Simulation summary

* AlAsS4 (space group #16): r2SCAN+rVV10 mh* (∥ b) 1.3 m_0, hole effective mass along a 2.6 m_0, mh* (∥ c) 5.3 m_0
* CdCuNaSe2 (space group #13): r2SCAN meta-GGA effective mass of holes normal to the (100) plane 0.45 m_0, mh* (∥ b) 1.4 m_0, mh* (∥ c) 2.3 m_0
* ZnSn3P4O14 (space group #14): r2SCAN meta-GGA mh* (∥ b) 1.1 m_0, hole effective mass along a 1.2 m_0
* MgLi2SiO4 (space group #14): r2SCAN meta-GGA mh* (∥ c) 2.7 m_0, mh* (∥ b) 7.1 m_0, effective mass of holes normal to the (100) plane 45 m_0